First-principles data

reaction O2* → 2 O* on Al-terminated RuAl(100) precovered with 16.7 O per nm², 1.07 nm² cell by rev-vdW-DF2 (remark: this method missed its lab check on clean surfaces' barriers; the surface itself rearranges; the layer rearranges into a lower form than its reference; it may split as it lands; the layer has a lower arrangement that the search missed; the barrier may be too high, as the path starts above the reactants' lowest state; counts from the reactant's rearranged layer; the top may be too high, as its layer is in a higher form than the reactant's; no saddle was found on the path) → energy of the proposed path's top above the adsorbed reactant 0.26 eV
beta-gallium oxide, N_{O} center, charge +2, spin 1/2, on the O site with 3 Ga at a mean 1.91 Å, about C1 symmetry, nucleus: Ga with 5 O at 1.90 to 2.00 Å, 2.98 Å from the atom with the most spin by hybrid DFT (HSE06) → quadrupole coupling eQVzz/h of ⁶⁹Ga 29.0 MHz, field-gradient asymmetry η 0.29, net spin on the atom (in its Voronoi cell) 0.006 electrons, net s spin on the atom (in its PAW sphere) -0.001 electrons, net d spin on the atom (in its PAW sphere) 0.001 electrons
AlSb (F-43m), interstitial Cu by r²SCAN+rVV10 (remark: the guest may have taken a host atom's site; this charge state isn't settled) → distance from the Cu atom to its nearest neighbour, Al (charge -1) 2.40 Å
overlayer of (CH3)3CN on the N-terminated (10-11) surface of ε-TaN, 1.96 nm² cell by rev-vdW-DF2 → work function (0.5 per nm²) 4.00 eV, mean Bader charge per adsorbate (0.5 per nm²) -1.02 e, work function (1.0 per nm²) 3.78 eV, mean Bader charge per adsorbate (1.0 per nm²) -0.98 e, work function (1.5 per nm²) 3.65 eV, mean Bader charge per adsorbate (1.5 per nm²) -0.99 e
bond scission of adsorbed CHCHC(O)CCHC that gives CCHC(O)CCHC* and H* on molybdenum (110) by optB88-vdW//rev-vdW-DF2 (remark: the same calculation in rev-vdW-DF2 missed its lab check) → activation barrier from the adsorbed reactant 0.93 eV
self-trapped holes (a peroxide at charge +2) in amorphous In-Ga-Zn oxide (In:Ga:Zn = 5:1:3), on atoms within a few Å of an O site at the top of the valence band, originally bonded to Zn at 2.00 Å, In at 2.09 Å, In at 2.14 Å by DFT (r2SCAN) (remark: a learned potential made the glass; not checked against measurements, and a related check on crystals missed; one site in one model) → transition level below conduction band (+2/0) 1.09 eV, transition level above valence band (+2/0) 0.07 eV
amorphous Si2N2O, reaction Si-O + NH3 → Si-NH2 + H-O of one molecule with one Si-O bond, at one 1.63 Å bond picked for a low transition state, with the attacked Si bonded to 3 O and 1 N, and the leaving O to 2 Si at an angle of 122° to the bond by PBE0-D3(BJ) on r²SCAN+rVV10 geometries (remark: a learned potential made the glass) → calculated gap of the cell at Γ (before the molecule comes) 5.91 eV, calculated gap of the cell at Γ (with the molecule beside it, before it reacts) 5.98 eV
alpha-quartz silica (P3221), O_{i} center, net spin 1 μB at charge +1 and 0 μB at charge 0, in a metastable form at charge +1 by DD-r²SCAN (remark: such values missed their lab check) → vertical emission energy if radiative (electron capture at charge +1) 5.79 eV, vertical photoionization energy (electron release from charge 0) 9.77 eV, vertical emission energy if radiative (hole capture at charge 0) 0.81 eV, vertical photoionization energy (hole release from charge +1) 4.79 eV
gaseous NClBr⁻, triplet, in loosely held pieces, anion of: bromochloronitrogen by ωB97X-D3(BJ) → Hirshfeld charge on the N atom -0.21 e, Hirshfeld charge on the Cl atom 0.10 e, Hirshfeld charge on the Br atom -0.89 e, Hirshfeld spin population on the N atom 1.51, Hirshfeld spin population on the Cl atom 0.48, Hirshfeld spin population on the Br atom 0.01
P in place of one N atom 4.3 Å below the TiN(100) surface by rev-vdW-DF2 (remark: this method missed its lab check on pure metals) → substitution energy (P taken from gaseous PH3 minus 3/2 H2, N returned to gaseous NH3 minus 3/2 H2) 3.45 eV
dissociation step *Rh(CO)4 → *Rh(CO)3 + *CO on O/Rh(111) with 4.0 O atoms per nm² already on the surface, 1.01 nm² cell by harmonic transition-state theory on optB88-vdW//rev-vdW-DF2 (remark: the same calculation in rev-vdW-DF2 missed its lab check on clean surfaces' barriers; a ligand is bound by another atom than usual; the layer rearranges into a higher form than its reference, and a lower one may exist; the search may have missed a lower arrangement of the layer) → log10 of the forward rate constant in s⁻¹ (200 °C) 11.7, log10 of the forward rate constant in s⁻¹ (300 °C) 11.9, log10 of the forward rate constant in s⁻¹ (400 °C) 12.0
bond scission of adsorbed CH3NC(CH3)NCH that gives CH3NC(CH3)NC* and H* on nickel (111) by rev-vdW-DF2 (remark: not checked against measurements) → reaction energy (each species adsorbed separately) -0.38 eV
clean (010)-oriented NiSi surface (Pnma convention, b shorter than a and c), surface Ni atom (bonded to 4 Si, and to Cl of the adsorbate; 0.3 Å above the adsorbate-free surface's top heavy atom) beside intact adsorbed HfCl4, coverage 0.89 per nm² by RPBE ΔSCF on r²SCAN+rVV10 geometries (remark: its lab check passed, but had no case like this; the thin slab distorts; the surface is metastable, as it has a lower form; its calibration, in a metal, may not carry over) → core-level Ni 2p3/2 binding energy (from the Fermi level, calibrated to one measured line) 852.86 eV
reaction WCl5(g) + 9 SiH3Cl(g) → WSi2(s) + 7 SiCl2(g) + 27/2 H2(g) by optB88-vdW//rev-vdW-DF2 (remark: this method missed its lab check, putting depositions too far uphill) → electronic reaction energy 5.46 eV, reaction free energy with each gas at 1 bar (200 °C) -1.39 eV, reaction free energy with each gas at 1 bar (300 °C) -2.65 eV, reaction free energy with each gas at 1 bar (400 °C) -3.93 eV
α-Al2O3 (R-3c), F on O's site, charge -1, F relaxed off the site, like an interstitial beside a vacancy, no free-carrier scattering, averaged over directions by PBEsol (partly with r²SCAN force constants) + T-matrix and Boltzmann transport (remark: the same calculation in r2SCAN missed its lab check on dopants that give free carriers; the defect's scattering is probably a little low) → lattice thermal conductivity at 300 K (1e17 defects/cm³) 36.4 W/(m K), lattice thermal conductivity at 300 K (1e18 defects/cm³) 36.2 W/(m K), lattice thermal conductivity at 300 K (1e19 defects/cm³) 34.2 W/(m K), lattice thermal conductivity at 300 K (1e20 defects/cm³) 24.4 W/(m K), lattice thermal conductivity at 300 K (1e21 defects/cm³) 10.5 W/(m K)
α-AlF3(01-12) with one added AlF3 unit, reaction Al(acac)* + 2 F* → AlF2(acac)(g) at the added Al atom (originally bonded to 5 F), 1.92 nm² cell by RPBE//r²SCAN+rVV10 (remark: not checked against measurements; a state may be metastable) → desorption energy of the etch product 0.41 eV
B-Ta2O5 (C2/c), interstitial Cu by r²SCAN with HSE06 band edges (remark: a lower state may be missing; less sure for a partly filled d or f shell; the host's gap is unsure) → transition level above valence band (+3/+2) 1.32 eV, transition level below conduction band (+3/+2) 3.42 eV, transition level above valence band (+2/+1) 2.40 eV, transition level below conduction band (+2/+1) 2.34 eV
interstitial Rh in amorphous W39Si23N38, relaxed from the largest voids, mean over sites by PBEsol on r²SCAN geometries (remark: the same calculation in r2SCAN missed its lab check; a learned potential made the glass; the glass settled further at some sites; single hops understate the barrier to diffusion) → barrier of the easiest single hop 1.50 eV, solution energy at the easiest hop's saddle (against bulk Rh) 1.10 eV
gas-phase reaction Zn(OiPr)2 → Zn(OH)(OiPr) + propene by ωB97M(2)//PBE0-D3(BJ) (remark: not checked against measurements) → reaction enthalpy at 298 K 60.0 kJ/mol
gas-phase dissociation SiF2(SMe) → SiF(SMe) + F by r²SCAN-D4//ωB97X-D3(BJ) (remark: not checked against measurements) → bond dissociation energy at 0 K 4.85 eV
isolated Mo adatom at the B-type step (triangular microfacet) on Ir(111) by transition-state theory on RPBE with r²SCAN+rVV10's prefactor (remark: the same calculation in r2SCAN+rVV10 missed its lab check on barriers; the prefactor is assumed, and may be tenfold off) → rate per path of descending the step by exchange (25 °C) 4.9e+06 s⁻¹, rate per path of descending the step by exchange (100 °C) 7.4e+07 s⁻¹, rate per path of descending the step by exchange (250 °C) 1.7e+09 s⁻¹, rate per path of descending the step by exchange (400 °C) 9.2e+09 s⁻¹
gas-phase reaction TiMeCl3 → TiCl3 + Me by PBE0-D3(BJ) → Ti-C distance to the leaving ligand in the reactant 2.021 Å, total Wiberg-Mayer bond order to the leaving ligand 0.97, relaxed force constant of the bond that breaks 216 N/m, Bader charge on the leaving ligand in the reactant -0.33 e, electronic dissociation energy to unrelaxed fragments 265 kJ/mol
dissociation of an isolated Ru(O)H2 molecule into RuH2 and O⁻ upon capture of a free electron by ωB97M-V//ωB97X-D3(BJ) (remark: not checked against measurements; unsure, as CCSD(T) disagrees) → thermochemical threshold energy at 0 K 3.36 eV
amorphous mixed oxide of indium, gallium and zinc in the atomic proportions 2:3:1, O atom (bonded to 1 In, 1 Ga and 1 Zn; 3.51 Å from the defect) at an O vacancy (charge +2; the missing O was bonded to 2 In, 1 Ga and 1 Zn; nearest metals Ga at 1.7 Å, Zn at 2.1 Å, In at 2.4 Å, In at 2.5 Å and In at 3.5 Å) by DFT (r2SCAN) (remark: such values missed their lab check; a learned potential made the glass; includes a lasting rearrangement of the glass) → quadrupole coupling C_Q of ¹⁷O 4.79 MHz, field-gradient asymmetry η 0.73
gas-phase DEA channel TiCl2(NH2)2 + e⁻ → TiCl2(NH2) + NH2⁻ by PBE0-D3(BJ)//ωB97X-D3(BJ) (remark: not checked against measurements) → thermochemical threshold energy at 0 K 2.79 eV
lithium tantalate (R3c), LiNbO3-type structure, in tension along [10-11], other stresses relaxed by RPBE (remark: the same calculation in r2SCAN missed its lab check; the structure may change to another form before the highest stress; the functionals may not fail in the same way; in r2SCAN an instability sets in before the peak) → ideal tensile strength (first peak of the true stress) 9.46 GPa
Sr3Ti2O7 in the Ruddlesden-Popper structure, (001) film clamped to the lattice of SrRuO3, space group I4/mmm, the ideal Ruddlesden-Popper cell's axes a ≤ b by PBEsol on r²SCAN+rVV10 geometries (remark: not checked against measurements) → mean Born effective charge of Sr along a 2.44 e, mean Born effective charge of Sr along b 2.44 e, mean Born effective charge of Sr along c 2.69 e, mean Born effective charge of Ti along a 7.03 e, mean Born effective charge of Ti along b 7.03 e, mean Born effective charge of Ti along c 5.89 e
bond scission of adsorbed CH3CH2CH2CH3 that gives CH3CH2CH2CH2* and H* on ruthenium (10-11) by rev-vdW-DF2 → C-H distance in the transition state (breaking bond) 1.55 Å, magnitude of the transition state's imaginary frequency (rigid slab) 875 cm-1, net Bader charge on the adsorbate in the transition state -0.12 e, zero-point correction to the forward barrier -0.14 eV
isolated He⁰–Ar⁰ atom pair, lowest electronic state found, the interaction energy over the bare nuclei's repulsion by scalar-relativistic r²SCAN (remark: this method missed its lab check on noble gases' repulsion below 80 eV) → screening function (0.05 Å apart) 0.715, screening function (0.07 Å apart) 0.641, screening function (0.1 Å apart) 0.547, screening function (0.125 Å apart) 0.484, screening function (0.15 Å apart) 0.432, screening function (0.2 Å apart) 0.355
bilayer of MoSSe (Se-Mo-S from the bottom) on MoSSe (S-Mo-Se from the bottom) in AbA AbA stacking, sites lettered from the bottom, anions in capitals by optB86b-vdW (remark: not checked against measurements; sensitive to the choice of valence shells) → energy relative to AbA BcB stacking 66.21 meV per unit cell, interlayer spacing between the facing atomic planes 3.804 Å
the gas-phase dissociative ionization e⁻ + PMe2(NHtBu) → PMe2 + NHtBu⁺ (rearranged) + 2 e⁻ by PBE0-D3(BJ)//ωB97X-D3(BJ) (remark: not checked against measurements) → thermochemical threshold energy at 0 K 8.04 eV
zircon-type ZrSiO4, P_{Si} center, in the growth that favours it most, with chemical potentials relative to the elements of 0 eV for P and -2.24 eV for Si by r²SCAN with HSE06 band edges (remark: not checked against measurements) → formation energy with Fermi level at valence band top (charge +1) -3.96 eV, formation energy with Fermi level at valence band top (charge -1) 7.31 eV, formation energy with Fermi level in mid gap -0.73 eV